amorphous Al2O3 film on amorphous InGaZnO4, O vacancy with added 2 Cl (charge 0; 0.4 Å into the amorphous InGaZnO4 from the interface; nearest its centre are Cl at 0.9 Å, Cl at 2.4 Å and Al at 2.5 Å) in a stack by PBEsol on HSE06 geometries (remark: atoms' shifts narrowly missed their lab check; one small model of the interface; includes a wider rearrangement of the stack) => initial-state Al 2p binding-energy shift caused by the defect (one atom 2.5 Å from the defect's centre) 0.23 eV, initial-state O 1s binding-energy shift caused by the defect (one atom 2.6 Å from the defect's centre) 0.64 eV, initial-state Al 2p binding-energy shift caused by the defect (one atom 2.7 Å from the defect's centre) -0.06 eV, initial-state O 1s binding-energy shift caused by the defect (one atom 2.8 Å from the defect's centre) 0.12 eV, initial-state Al 2p binding-energy shift caused by the defect (one atom 2.9 Å from the defect's centre) 0.19 eV, initial-state Al 2p binding-energy shift caused by the defect (one atom 3.3 Å from the defect's centre) -0.09 eV
amorphous ZrO2 film on amorphous Al2O3, O vacancy (charge 0; 4.2 Å into the amorphous Al2O3 from the interface; nearest its centre are Al at 1.5 Å, Al at 1.8 Å and Al at 1.9 Å) in a stack by PBEsol on HSE06 geometries (remark: atoms' shifts narrowly missed their lab check; one small model of the interface) => initial-state Al 2p binding-energy shift caused by the defect (one atom 1.5 Å from the defect's centre) -0.10 eV, initial-state Al 2p binding-energy shift caused by the defect (one atom 1.8 Å from the defect's centre) 0.07 eV, initial-state Al 2p binding-energy shift caused by the defect (one atom 1.9 Å from the defect's centre) 0.19 eV, initial-state O 1s binding-energy shift caused by the defect (one atom 2.3 Å from the defect's centre) 0.26 eV, initial-state O 1s binding-energy shift caused by the defect (one atom 2.5 Å from the defect's centre) 0.13 eV, initial-state O 1s binding-energy shift caused by the defect (one atom 2.6 Å from the defect's centre) 0.17 eV